r2SCAN+rVV10 gives an α-In2Se3-type monolayer of In2S2Se (S-In-Se-In-S from the bottom) (uniform polarization reversal at fixed lattice, starting with the fourfold metal below and sixfold above, s is the path length over all atoms) (remark: not checked against measurements) an electrostatic potential step ΔV at path length s = 2.21 Å (upper minus lower vacuum) of -0.28 V and an electrostatic potential step ΔV at path length s = 2.48 Å (upper minus lower vacuum) of 0.00 V.